With r²SCAN, we obtain for CsPO2S [P21/c, #14] an electron effective mass at 5° from the normal to the bc plane of 0.43 m_0, an electron effective mass m_e* along the b direction of 0.45 m_0 and an effective mass of electrons at an angle of 5° to the crystallographic c axis of 0.50 m_0.
Calculations on Ba2AgSb3 [Fmmm] with r²SCAN+rVV10 yield an unscreened Drude plasma energy of 2.44 eV, a minimum unscreened ħω_p over polarizations of 1.23 eV, a lowest-energy plasmon of 10.51 eV, a percentage of solar radiation absorbed by an opaque slab of 58 %, a visible light transmission (VLT) through a 10 nm film of 32 % and a hyperbolic bandwidth of 0.00 eV.
Calculations on La2MgNi3Ge4 [P-4m2, #115] with r²SCAN yield a shear modulus μ of 56.8 GPa, a Young modulus of 144 GPa, a Poisson's ratio (μ) of 0.27, a theoretical density of 7.02 g/cm³, a bulk modulus of 102 GPa and a universal anisotropy factor A_U of 0.29.
Calculations on Rb3TlMn2Cl9 [P-3m1, #164] with r²SCAN+U+rVV10 yield a net spin moment of 0.00 μ_B/atom.
With r²SCAN, we obtain for Cu6AuSi [P-6m2, #187] an ε_2 at 3 eV excluding the intraband (Drude) term of 10 and an ε_2 at 5 eV excluding the intraband (Drude) term of 6.7.
Calculations on Sr2EuCu2NbO8 [I4/mcm, #140] with r²SCAN+U yield a strontium electric field gradient (V_zz) of 1.47 ×10²¹ V/m², a Sr quadrupolar asymmetry parameter η_Q of 0.21, a magnitude of the Sr quadrupole coupling constant of 10.8 MHz, a highest-frequency Sr NQR line of 1.79 MHz, a copper electric field gradient (V_zz) of -12.0 ×10²¹ V/m² and a Cu quadrupolar asymmetry parameter η_Q of 0.00.
With r²SCAN+rVV10, we obtain for RbEuZnS3 [Cmcm, #63] a net spin moment of 1.00 μ_B/atom.
With r²SCAN, we obtain for Ba3Al2Ge2 [Immm] a magnitude of the Ge quadrupole coupling constant of 10.4 MHz and a highest-frequency Ge NQR line of 1.64 MHz.
Calculations on FeNpTiO6 [P42nm, #102] with r²SCAN+U yield a VB1–VB2 splitting in the spin channel of the VBM of 0.86 eV.
With r²SCAN, we obtain for MnIr2Al4 [R-3m, #166] a formation enthalpy of -0.85 eV/atom.
With r²SCAN, we obtain for HfCo5 [P6/mmm, #191] an ε_2 at 0.5 eV excluding the intraband (Drude) term of 102, an ε_2 at 0.75 eV excluding the intraband (Drude) term of 70, an ε_2 at 1 eV excluding the intraband (Drude) term of 48, an ε_2 at 1.25 eV excluding the intraband (Drude) term of 37, an ε_2 at 1.5 eV excluding the intraband (Drude) term of 27 and an ε_2 at 2 eV excluding the intraband (Drude) term of 24.
Calculations on Sc4ZrN4 [I4/m, #87] with HSE yield a calculated electronic band gap of 0.00 eV.
With r²SCAN, we obtain for Y4ZnSeS2 [P2/m, #10] a worst-axis ρ_0λ of 35.0 ×10⁻¹⁶ Ω m².
Calculations on K2PaTiTe4 [P2/m] with r²SCAN+rVV10 yield a distance between the nearest titanium and tellurium atoms of 2.95 Å, a distance between the nearest protactinium and tellurium atoms of 3.06 Å and a distance between the nearest potassium and tellurium atoms of 3.39 Å.
With r²SCAN, we obtain for La2YGe2 [C2/m, #12] a worst-axis ρ_0λ of 191 ×10⁻¹⁶ Ω m².
Calculations on Mg3VIr4 [P4/mmm] with r²SCAN yield an ε_2 at 0.5 eV excluding the intraband (Drude) term of 27, an ε_2 at 0.75 eV excluding the intraband (Drude) term of 17, an ε_2 at 1 eV excluding the intraband (Drude) term of 27, an ε_2 at 1.25 eV excluding the intraband (Drude) term of 33, an ε_2 at 1.5 eV excluding the intraband (Drude) term of 30 and an ε_2 at 2 eV excluding the intraband (Drude) term of 29.